First-principles data

orthorhombic TlAuO (Fmmm) by rev-vdW-DF2 -> total magnetic moment per atom 0.0 μ_B/atom
rhombohedral LiTaF₆ (R3̄) by r²SCAN+rVV10 -> total magnetic moment per atom 0.0 μ_B/atom